formula	space group	system	functional	theoretical smallest direct gap [eV]	observed
Zn2SCl2	P-3m1	-	PBE0	3.933	-
rubidium yttrium sulfide RbYS2	R3m	-	DFT-HSE06	4.089	-
4H-zinc sulfide	P63mc	+4.5% shear, axes [1-100] and [11-20]	DFT-PBEsol	2.009	unstrained ZnS (4H, P63mc): band gap = 3.85 eV
InAl3P4	Amm2	at 6 GPa	DFT (LDA)	1.235	-
Al3AsBP3	Pmm2	-	HSEsol	1.486	-
BaCa2Br6	P-31m	+2.4% uniaxial strain along [0001]	DD-RSH-CAM	7.690	-
palladium lead fluoride PdPbF6	R-3	-	GW (G0W0 from HSE06)	5.533	-
Al2Li2SSe3	C2	-	r²SCAN+rVV10+SOC	3.444	-